First-principles data

crystal	symmetry	system	functional	remark	result
monoclinic Mg3Cd4S6Se	Cm, no. 8	cadmium-site indium (site 1 of 4), 1-in-8 replacement	PBEsol	-	substitution energy 0.99 eV
orthorhombic WPt2	Immm, no. 71	tungsten-site cadmium, 1-in-9 replacement	PET-OMat-S (machine-learned potential)	-	substitution energy 0.94 eV
double perovskite NaLaFeWO6	-	lanthanum-site zirconium, 1-in-4 replacement	HSE06	-	substitution energy 1.63 eV
TiTaGe	I4/mmm	(001) surface, 7.1 Å film	r²SCAN	-	work function Φ 3.67 eV
orthorhombic CaMnOS	Cmc21, no. 36	neutral vacancy on the sulfur sublattice, supercell of 32 atoms	PBEsol	not the ground state	net μ_spin per cell 40 μ_B; maximum local spin moment 3.912 μ_B
BeCu2I4	I-42m	(101) surface, 15.8 Å film	r²SCAN	-	calculated band gap 2.98 eV
hexagonal K2NaBi	P63/mmc, no. 194	neutral vacancy on the potassium sublattice, supercell of 32 atoms	r2SCAN+rVV10	doubtful: the moment doesn't fit the electron count, so bands are partly filled on this k-mesh	net μ_spin per cell 0.705 μ_B; maximum local spin moment 0.102 μ_B
tetragonal K4H3F	I4/mmm, no. 139	neutral vacancy on the hydrogen sublattice (site 2 of 2), 32-atom supercell, referenced to the pure elements	PBEsol+D3(BJ)	doubtful: it includes the strain energy of another functional's geometry	E_form 1.14 eV